Simulation summary

Q: What does vdW-DF-cx give for ordered InP0.5As0.5 [Pm, no. 6] ((100) biaxial strain, ε = +1.5%)?
A: The calculated electronic band gap is 0.00 eV.

Q: What does r2SCAN give for RhPdAs [P-62m, no. 189] (+1% axial strain in the [0001] direction)?
A: The calculated electronic band gap is 0.00 eV.

Task: estimate the HSE06 result for Fe6Co [R-3m, no. 166] (under 4.5 GPa pressure).
Answer: calculated electronic band gap 0.00 eV

Q: What does MS2 give for PbZrSi2O7 [C2, no. 5]?
A: The calculated electronic band gap is 3.85 eV.

Task: estimate the DSH result for C2HgN2 [I-42d, no. 122] (shear strain of +3% between the [110] and [001] directions).
Answer: calculated electronic band gap 8.56 eV

Q: What does rVV10 give for K3Ag3SbAs [R3m, no. 160] (under 3 GPa pressure)?
A: The calculated electronic band gap is 0.89 eV.

In experiments on SnSe2 (P-3m1), the band gap is 1.0 eV (CdI2 type (C6), indirect).
Q: What does HSE06+D3 give for CdI2-type tin diselenide?
A: The calculated electronic band gap is 1.41 eV.

Q: What does HSE06@PBE give for an isolated sheet of antimony sulfide (uniaxial Δa/a_0 = +0.8%, with a the shortest lattice vector)?
A: The calculated electronic band gap is 1.94 eV.

Q: What does HSE06 give for K4NaLiB2P4 [Cm]?
A: The calculated electronic band gap is 2.52 eV.

Task: estimate the rVV10 result for Hf4Pt4BiSb3 [Fmm2].
Answer: calculated electronic band gap 0.00 eV

Task: estimate the r2SCAN+D3(BJ) result for ordered In0.875Ga0.125Te0.375Se0.625 [P3m1, no. 156] ((0001) biaxial strain, ε = -1.5%).
Answer: calculated electronic band gap 0.48 eV

Task: estimate the HSEsol result for HfZrPdS6 [P1, no. 1] ((010) biaxial strain, ε = +2%).
Answer: calculated electronic band gap 1.35 eV